| formula | system | functional | remark | energy of the transition state less that on the clean surface, both relative to the gas [eV] |
|---|---|---|---|---|
| CH3CH2I* → CH2CH2I* + H* step on the (0001) facet of Ru precovered with 2.9 TMM per nm² | 1.02 nm² cell, tmm: trimethylenemethane | r²SCAN+rVV10//rev-vdW-DF2 | the same calculation in rev-vdW-DF2 missed its lab check on clean surfaces' barriers; it binds differently on the clean surface; the clean surface's value is doubtful; further bonds break past the saddle | 1.83 |
| CH3OH(ads) → CH3O(ads) + H(ads) on acetylacetonate-covered Rh(211) (1.7 ligands/nm²) | 1.78 nm² cell, acac: acetylacetonate | optB88-vdW//rev-vdW-DF2 | the same calculation in rev-vdW-DF2 missed its lab check on clean surfaces' barriers; the barrier may be too high, as the path starts above the reactants' lowest state; the clean surface's cell may differ in width | 0.04 |